Calculated properties

We ran hybrid DFT (HSE06) on a Hf-for-Al substitution complexed with a Ga-for-Al substitution in α-Al2O3 (charge 0, spin 1/2, about C3 symmetry, nucleus: Al with 6 O at 1.80 to 2.00 Å, 2.91 Å from the atom with the most spin, mean of 3 alike) (remark: this charge is never the stable one; the isotropic part lacks core polarization) and found that its smallest-magnitude principal component of A(²⁷Al) is -2.15 MHz, its principal ²⁷Al hyperfine coupling of second-largest magnitude is -3.59 MHz and its largest-magnitude principal component of A(²⁷Al) is -3.81 MHz.
When an Au-for-Al substitution in w-AlN (charge 0, spin 1, about C1 symmetry, nucleus: Al with 4 N at 1.87 to 1.90 Å, 3.14 Å from the atom with the most spin) is calculated with hybrid DFT (HSE06) (remark: the isotropic part lacks core polarization), the smallest-magnitude principal component of A(²⁷Al) is -5.62 MHz, the principal ²⁷Al hyperfine coupling of second-largest magnitude is -6.26 MHz and the largest-magnitude principal component of A(²⁷Al) is -6.85 MHz.
When an Y-for-Hf substitution complexed with an Al-for-Zr substitution in HfZrO4 (Pc) (polar orthorhombic phase, Hf and Zr in alternate (001) planes, charge -1, spin 1/2, about C1 symmetry, nucleus: Al with 6 O at 1.92 to 2.01 Å, part of the defect, 1.92 Å from the atom with the most spin) is calculated with hybrid DFT (HSE06) (remark: this charge is never the stable one; the isotropic part lacks core polarization), the smallest-magnitude principal component of A(²⁷Al) is -24.2 MHz, the principal ²⁷Al hyperfine coupling of second-largest magnitude is -27.3 MHz and the largest-magnitude principal component of A(²⁷Al) is -27.6 MHz.